Calculated properties

We ran r²SCAN on orthorhombic Al2Ca3Ge3 [Cmcm] and found that its interband ε2 (3 eV) is 21 and its interband ε2 (5 eV) is 6.9.

When CrRhPt [I4mm] is calculated with r²SCAN, the mean Bader basin volume (Cr) is 9.7 Å³, the mean Bader basin volume (Rh) is 15.2 Å³ and the mean Bader basin volume (Pt) is 17.0 Å³.

When tetragonal Cu4Ni5 [I4/mmm] is calculated with r²SCAN, the reflectance (450 nm) is 58 %, the reflectance (550 nm) is 63 %, the reflectance (633 nm) is 67 % and the reflectance (650 nm) is 67 %.

When rhombohedral Zn2Pt7Ca3 [R-3m] is calculated with r²SCAN, the volume is 18 Å³ per atom.